Calculated properties

Task: estimate the r²SCAN result for Mg-site Be in rutile MgF2.
Answer: minimum Be–F interatomic distance in charge state +1 1.57 Å and Be displacement from the ideal lattice site, charge state +1 0.41 Å

Q: What does DD-RSH-CAM give for Ca-site Be in alpha-CaF2 (remark: this charge state isn't settled)?
A: The minimum Be–F interatomic distance in charge state +3 is 1.53 Å, the Be displacement from the ideal lattice site, charge state +3 is 0.97 Å, the minimum Be–F interatomic distance in charge state +1 is 1.49 Å, the Be displacement from the ideal lattice site, charge state +1 is 1.05 Å, the minimum Be–F interatomic distance in charge state 0 is 1.53 Å and the Be displacement from the ideal lattice site, charge state 0 is 1.12 Å.